Within DFT-r2SCAN, CsHS [P21/m] is found to have a lowest ω_opt(Γ) (< 0 if imaginary) of 21.88 cm⁻¹, a mean clamped-ion dielectric constant of 2.689 and a direction-averaged n(0) of 1.640.
AgCuAl2 [I-4m2] was studied in HSEsol, where its lowest ω_opt(Γ) (< 0 if imaginary) equals 114.8 cm⁻¹.